Calculated properties

Formula & Symmetry & System & Method & Specific surface energy [J/m^2] \\
\hline
tetragonal dicalcium manganate (Ca$_2$MnO$_4$) & I4/mmm & (001) facet & r2SCAN meta-GGA & 0.94 \\